Computed values

When a neutral N interstitial (N<sub>i</sub>) in nickel nitride Ni<sub>3</sub>N [P6<sub>3</sub>22, #182] (simulation box of 24 atoms) is calculated with SCAN, the density of states within about 0.4 eV of the Fermi energy is 0.561 states/eV per atom.

We ran DFT-PBE on a neutral Sn vacancy (V<sub>Sn</sub>) (site 1 of 3) in GeO<sub>8</sub>Sn<sub>3</sub> [Pmmm, #47] (pure-element reservoirs, 24-atom supercell) (remark: doubtful: it includes the strain energy of another functional's geometry) and found that its E<sub>form</sub> is 11.5 eV.

We ran PET-OMat-S (machine-learned potential) on the Na-Pb compound Na<sub>3</sub>Pb<sub>2</sub> [C2/m, #12] (remark: without LO-TO splitting) and found that its ω<sub>max</sub>(Γ) is 148 cm-1.

When the (0 1 0) surface plane of lithium calcium gallium arsenide LiCa<sub>4</sub>GaAs<sub>4</sub> [Cm, #8] (4.2 Å thin film) is calculated with PBE+D3(BJ) (remark: doubtful: it includes the strain energy of another functional's geometry), the surface energy γ is 0.9 J/m².

When Br-site Cl (Cl<sub>Br</sub>) in tetragonal BrGdO (substituted fraction x = 1/8) is calculated with DFT-PBE, the M<sub>tot</sub> per cell is 56 μB and the maximum local spin moment is 6.772 μB.

We ran revPBE on the (1 0 0) surface plane of η2-AlCu [C2/m, #12] (6.0 Å thin film) (remark: doubtful: it includes the strain energy of another functional's geometry) and found that its surface energy γ is 1.3 J/m².

We ran DFT-HSE06 on the (1 1 0) surface plane of GeSe<sub>2</sub> [I-42d, #122] (10.7 Å thin film) and found that its calculated lowest direct bandgap is 2.340 eV. Experiment gives bulk GeSe2 (P21/c) a band gap of 2.5 eV (crystalline).

When the (1 0 0) surface plane of GeMn<sub>2</sub>Si [P2<sub>1</sub>, #4] (13.8 Å thin film) is calculated with DFT-PBE, the average nearest-neighbour interatomic distance is 2.357 angstrom, the slab thickness d between the centres of the outermost atoms is 12.64 angstrom and the shortest nearest-neighbor distance is 2.301 angstrom.